Calculated properties

When Co4 Rh1 S8 in No. 12 is calculated with r²SCAN, the principal EFG component Vzz at the Rh site is -3.19 ×10²¹ V/m² and the ηQ(Rh) is 0.59.